crystal, space group, method, result
rock-salt BaS, -, DFT-PBEsol, average lattice thermal conductivity at 300 K 7.396 W m⁻¹ K⁻¹; directionally averaged lattice thermal conductivity at 300 K without isotope scattering 7.436 W m⁻¹ K⁻¹
rorisite (CaFCl), P4/nmm, DFT-PBE, calculated band-gap energy 5.66 eV